Calculated properties

a vacancy of Ga in free-standing monolayer GaS by r2SCAN+rVV10 + spin-orbit coupling (remark: one charge is never the lowest in HSE06 (negative U); such values missed their lab check) => transition level above valence band (+1/0) 0.52 eV, transition level below conduction band (+1/0) 2.28 eV, transition level relative to the vacuum level (+1/0) -5.97 eV, transition level above valence band (0/-1) 0.72 eV, transition level below conduction band (0/-1) 2.09 eV, transition level relative to the vacuum level (0/-1) -5.77 eV
wurtzite AlN (P6<sub>3</sub>mc), Si-on-N substitution (Si<sub>N</sub>) by DD-RSH-CAM (remark: this method missed its lab check) => transition level above valence band (+2/+1) 2.36 eV, transition level below conduction band (+2/+1) 4.04 eV, transition level above valence band (+1/0) 2.84 eV, transition level below conduction band (+1/0) 3.55 eV, transition level above valence band (0/-1) 3.49 eV, transition level below conduction band (0/-1) 2.91 eV [measured: AlN (P63mc): defect level below the conduction band = 0.32 eV (for Si, donor, activation energy, Hall effect)]
vacancy of Hf beside a vacancy of S in free-standing monolayer 1T-HfS2 by rev-vdW-DF2 (remark: one charge is never the lowest in HSE06 (negative U); such values missed their lab check) => transition level above valence band (0/-1) 1.22 eV, transition level below conduction band (0/-1) 0.00 eV, transition level relative to the vacuum level (0/-1) -5.30 eV, transition level above valence band (-1/-2) 0.82 eV, transition level below conduction band (-1/-2) 0.41 eV, transition level relative to the vacuum level (-1/-2) -5.70 eV
h-BN, Mn interstitial (Mn<sub>i</sub>) by DD-RSH-CAM (remark: a lower state may be missing; less sure for a partly filled d or f shell; this method missed its lab check) => transition level above valence band (+2/+1) 3.44 eV, transition level below conduction band (+2/+1) 3.29 eV, transition level above valence band (+1/0) 4.91 eV, transition level below conduction band (+1/0) 1.82 eV, transition level above valence band (0/-1) 6.35 eV, transition level below conduction band (0/-1) 0.38 eV
Ta_Mo–H_ad complex in free-standing monolayer 2H-MoTe<sub>2</sub> by dielectric-dependent range-separated hybrid r2SCAN (remark: the same atoms are lower as another defect; such values missed their lab check) => transition level above valence band (+1/0) 0.10 eV, transition level below conduction band (+1/0) 1.80 eV, transition level relative to the vacuum level (+1/0) -5.30 eV
titanium adatom on free-standing single-layer phosphorene by r2SCAN+rVV10 + spin-orbit coupling (remark: the same atoms are lower as another defect; such values missed their lab check) => transition level above valence band (+1/0) 0.29 eV, transition level below conduction band (+1/0) 0.74 eV, transition level relative to the vacuum level (+1/0) -4.90 eV
OH on Se's site in free-standing monolayer 1T-HfSe2 by r2SCAN+rVV10 (remark: such values missed their lab check) => transition level above valence band (+1/-1) 0.81 eV, transition level below conduction band (+1/-1) 0.14 eV, transition level relative to the vacuum level (+1/-1) -5.09 eV
CaF<sub>2</sub> (Fm-3m), Zn interstitial (Zn<sub>i</sub>) by DFT-HSE06 (remark: a lower state may be missing; the host's gap may be too narrow; this method missed its lab check) => transition level above valence band (+2/0) 6.17 eV, transition level below conduction band (+2/0) 3.28 eV, transition level above valence band (0/-2) 8.71 eV, transition level below conduction band (0/-2) 0.74 eV
vacancy of Sb in free-standing monolayer antimonene (buckled honeycomb) by DFT-HSE06 (remark: depends on the cell's size; a charge is only barely stable; such values missed their lab check) => transition level above valence band (+1/0) 0.06 eV, transition level below conduction band (+1/0) 1.74 eV, transition level relative to the vacuum level (+1/0) -5.18 eV
diamond-cubic Ge, Ru interstitial (Ru<sub>i</sub>) by G₀W₀@r2SCAN + r2SCAN relaxation energies (remark: an unsure finite-size correction; a lower state may be missing; spin-orbit coupling matters here, and is left out; less sure for a partly filled d or f shell; not converged with the cell's size; not checked against measurements) => transition level above valence band (0/-1) 0.48 eV
Sn_In defect in a free-standing InSe monolayer by DFT-HSE06 (remark: such values missed their lab check) => transition level above valence band (+1/0) 1.72 eV, transition level below conduction band (+1/0) 0.55 eV, transition level relative to the vacuum level (+1/0) -4.71 eV, transition level above valence band (0/-1) 2.14 eV, transition level below conduction band (0/-1) 0.13 eV, transition level relative to the vacuum level (0/-1) -4.30 eV
diamond cubic Si (Fd-3m), complex of a C interstitial and an In substitutional (C<sub>i</sub>–In<sub>Si</sub>), in its lowest form at each charge by DFT-r2SCAN => transition level above valence band (0/-1) 0.42 eV, pressure coefficient of the transition level's height above the valence band (0/-1) -7 meV/GPa, pressure coefficient of the transition level's depth below the conduction band (0/-1) -10 meV/GPa
4H-SiC, complex of a H interstitial and a H interstitial (H<sub>i</sub>–H<sub>i</sub>), in its lowest form at each charge by DD-r2SCAN (remark: the pair may not be bound; not checked against measurements) => transition level above valence band (+2/0) 0.93 eV, pressure coefficient of the transition level's height above the valence band (+2/0) -5 meV/GPa, pressure coefficient of the transition level's depth below the conduction band (+2/0) 8 meV/GPa
anatase TiO<sub>2</sub> (I4<sub>1</sub>/amd), Pt-on-Ti substitution (Pt<sub>Ti</sub>) by DD-RSH-CAM (remark: spin-orbit coupling matters here, and is left out; less sure for a partly filled d or f shell) => transition level above valence band (+2/0) 1.62 eV, transition level below conduction band (+2/0) 3.04 eV
2H-WSe<sub>2</sub>, C-on-W substitution (C<sub>W</sub>) by r2SCAN+rVV10 with HSE06 band edges (remark: a charge may not be stable) => transition level above valence band (+1/0) 0.09 eV, transition level below conduction band (+1/0) 1.41 eV
beta-Si3N4 (P63/m), Si on N's site next to a vacancy of N, in its lowest form at each charge by DFT-r2SCAN (remark: its two charges lie on unlike sites or axes; not checked against measurements) => transition level above valence band (0/-2) 2.97 eV, pressure coefficient of the transition level's height above the valence band (0/-2) -3 meV/GPa, pressure coefficient of the transition level's depth below the conduction band (0/-2) 18 meV/GPa
an extra Ru atom in amorphous HfAl2O5, mean over cells' lowest sites by PBEsol on r2SCAN geometries (remark: not checked against measurements; a learned potential made the glass) => transition level above valence band (+2/0) 2.52 eV, transition level above valence band (0/-1) 3.27 eV
HfZrO4 (P-1), P on Zr's site, an ordered alloy by r2SCAN with HSE06 band edges (remark: the host's gap may be too narrow; this method missed its lab check) => transition level above valence band (+1/-1) 3.10 eV, transition level below conduction band (+1/-1) 2.28 eV
trigonal LiNbO<sub>3</sub>, Mo-on-Li substitution (Mo<sub>Li</sub>) by DFT-HSE06 (remark: less sure for a partly filled d or f shell; an unsure finite-size correction; a charge may not be stable; the host's gap is unsure) => transition level above valence band (+5/+4) 2.70 eV, transition level below conduction band (+5/+4) 2.53 eV
Os on W's site in free-standing monolayer 2H-WS2 by dielectric-dependent range-separated hybrid r2SCAN (remark: such values missed their lab check) => transition level above valence band (+2/+1) 0.39 eV, transition level below conduction band (+2/+1) 2.54 eV, transition level relative to the vacuum level (+2/+1) -6.04 eV, transition level above valence band (+1/0) 1.26 eV, transition level below conduction band (+1/0) 1.67 eV, transition level relative to the vacuum level (+1/0) -5.17 eV
an extra Ni atom in amorphous SiO2, mean over cells' lowest sites by PBEsol on r2SCAN geometries (remark: not checked against measurements; a learned potential made the glass; this method may prefer other sites) => transition level above valence band (+1/0) 3.20 eV, transition level above valence band (0/-1) 4.37 eV
Pb<sub>2</sub>ZrTiO<sub>6</sub> (R3m), Ni interstitial (Ni<sub>i</sub>) by r2SCAN with HSE06 band edges (remark: a lower state may be missing; less sure for a partly filled d or f shell; the host's gap is unsure) => transition level above valence band (+1/0) 3.19 eV, transition level below conduction band (+1/0) 0.69 eV
orthorhombic Ta<sub>3</sub>N<sub>5</sub>, Br-on-N substitution (Br<sub>N</sub>), on the 8f site with 3 Ta neighbours at a mean 2.01 Å by HSE06 + a hydrogenic model with r2SCAN's band mass => transition level above valence band (+2/+1) 2.26 eV, transition level below conduction band (+2/+1) 0.01 eV, transition level above valence band (+1/0) 2.27 eV, transition level below conduction band (+1/0) 0.00 eV
2Cl_S (adjacent sites, opposite S planes) in freestanding 1L 2H-MoS<sub>2</sub> by r2SCAN+rVV10 (remark: such values missed their lab check) => transition level above valence band (+2/+1) 0.12 eV, transition level below conduction band (+2/+1) 1.65 eV, transition level relative to the vacuum level (+2/+1) -6.04 eV, transition level above valence band (+1/0) 1.00 eV, transition level below conduction band (+1/0) 0.77 eV, transition level relative to the vacuum level (+1/0) -5.16 eV
zinc-blende AlSb, Ta-on-Al substitution (Ta<sub>Al</sub>) by DD-RSH-CAM (remark: spin-orbit coupling matters here, and is left out; less sure for a partly filled d or f shell; a charge may not be stable) => transition level above valence band (0/-1) 1.53 eV, transition level below conduction band (0/-1) 0.26 eV, transition level above valence band (-1/-2) 1.71 eV, transition level below conduction band (-1/-2) 0.08 eV
α-quartz SiO<sub>2</sub> (P3<sub>2</sub>21), Fe interstitial (Fe<sub>i</sub>), net spin 3 μB at charge -1 and 2 μB at charge -2, in a metastable form at charge -2 by HISS (remark: this method missed its lab check) => transition level above valence band (-1/-2) 8.14 eV, transition level below conduction band (-1/-2) 0.83 eV
Sb_Ge in free-standing puckered monolayer GeSe by DFT-HSE06 (remark: the defect holds the carrier little better than the perfect sheet does; the same atoms are lower as another defect; an unsure charge correction; such values missed their lab check) => transition level above valence band (-1/-2) 2.25 eV, transition level below conduction band (-1/-2) -0.34 eV, transition level relative to the vacuum level (-1/-2) -2.87 eV
t-ZrO<sub>2</sub>, Ag interstitial (Ag<sub>i</sub>) by r2SCAN with HSE06 band edges (remark: a lower state may be missing; less sure for a partly filled d or f shell; the host's gap may be too narrow) => transition level above valence band (+1/-1) 5.05 eV, transition level below conduction band (+1/-1) 0.66 eV
zinc-blende CdS (F-43m), C-on-S substitution (C<sub>S</sub>) by DD-RSH-CAM => transition level above valence band (0/-1) 1.68 eV, transition level below conduction band (0/-1) 1.00 eV
CuAu-ordered GaAlAs<sub>2</sub> (P-4m2), Au interstitial (Au<sub>i</sub>), an ordered alloy by DFT-HSE06 (remark: a lower state may be missing; spin-orbit coupling matters here, and is left out; less sure for a partly filled d or f shell; this method missed its lab check) => transition level above valence band (+1/-1) 1.30 eV, transition level below conduction band (+1/-1) 0.55 eV
wurtzite GaN (P6<sub>3</sub>mc), F-on-N substitution (F<sub>N</sub>) by DFT-HSE06 (remark: the host's gap may be too narrow) => transition level above valence band (+2/0) 2.72 eV, transition level below conduction band (+2/0) 0.49 eV
β-Ga<sub>2</sub>O<sub>3</sub>, Cu interstitial (Cu<sub>i</sub>) by r2SCAN with HSE06 band edges + a hydrogenic model with r2SCAN's band mass (remark: a lower state may be missing; less sure for a partly filled d or f shell; the host's gap may be too narrow) => transition level above valence band (+1/0) 4.17 eV, transition level below conduction band (+1/0) 0.03 eV